Calculated properties

PBE+rVV10L predicts that Bi2Ta3NbGe4Sb2 (#107) (remark: doubtful: it includes the strain energy of another functional's geometry) has an E_mix (ref. BiNb2Ge2Sb and BiTa2Ge2Sb, both P4mm) of -2.646 meV/atom.